Compound & Space group & Functional & Density of states within about 0.2 eV of the Fermi level [states/eV per atom] & Mean Fermi velocity [10⁵ m/s] \\
\hline
CaScZnGa & F-43m & LDA & 0.545 & 4.075 \\